{"compound": "orthorhombic Sc6Ru5Fe", "space_group": "Immm", "method": "HISS", "DOS within ~0.4 eV of EF [states/eV per atom]": 0.399, "spin polarization near EF [%]": -3.50, "largest single-site spin moment (m_max) [Bohr magnetons]": 3.124}
{"compound": "tetragonal Ti3Si2", "space_group": "P4/mbm", "method": "SG4", "DOS within ~0.4 eV of EF [states/eV per atom]": 0.780}
{"compound": "orthorhombic Ni2Pt2AlSi7", "space_group": "Fmm2", "method": "PBEsol+DMFT", "long-time d-shell moment in the paramagnet (maximum over sites) [Bohr magnetons]": 0.000, "largest instantaneous d-electron local moment [Bohr magnetons]": 0.975, "quasiparticle mass enhancement 1/Z": 1.028}
{"compound": "Fe13Si2", "space_group": "C2/m", "method": "hybrid DFT (HSE06)", "computed energy band gap [eV]": 0.00}
{"compound": "HfZr2O", "space_group": "C2", "method": "DFT (r2SCAN)", "ΔEf [eV/atom]": -1.53}
{"compound": "monoclinic AlAsO4", "space_group": "P21", "system": "(100) facet, 8.9 Å film", "method": "optPBE-vdW", "remark": "doubtful: a missing or small moment may come from starting with too little spin, or none", "work function [eV]": 7.49}
{"compound": "Co3Ag", "space_group": "P-6m2", "system": "(11-20) surface, 5.2 Å film", "method": "DFT (PBEsol)", "remark": "doubtful", "spin polarization near EF [%]": -72.71}
{"compound": "NaCdAs", "space_group": "Pnma", "system": "(001) surface, 4.0 Å film", "method": "DFT-LDA", "computed min. direct gap [eV]": 0.817}
{"compound": "orthorhombic Sc7Rh2Se2", "space_group": "Imm2", "method": "hybrid DFT (HSE06)", "remark": "doubtful: it includes the strain energy of another functional's geometry", "ΔEf [eV/atom]": -1.16}
{"compound": "Sr2GdO4", "space_group": "Pbam", "system": "(010) surface, 5.0 Å film", "method": "HSEsol", "largest single-site spin moment (m_max) [Bohr magnetons]": 6.829}
{"compound": "tetragonal RuIr2Co", "space_group": "I-4m2", "method": "DFT (PBEsol)", "DOS within ~0.4 eV of EF [states/eV per atom]": 1.234, "polycrystalline shear modulus in the Voigt-Reuss-Hill approximation [GPa]": 211.1, "Young's modulus (Voigt–Reuss–Hill average) [GPa]": 527.5, "elastic stiffness coefficient c11 [GPa]": 552.4, "elastic stiffness coefficient c12 [GPa]": 253.9, "elastic stiffness coefficient c13 [GPa]": 243.0}
{"compound": "Heusler LiNi2Ge", "space_group": "Fm-3m", "system": "Zn substituting for Ni, 1 in 16", "method": "r²SCAN-L", "DOS within ~0.4 eV of EF [states/eV per atom]": 0.560}